DFT results

Within GGA-PBEsol, Ag2NiO2Se2Sr2 [I4/mmm] is found to have a bulk elastic modulus of 75 GPa.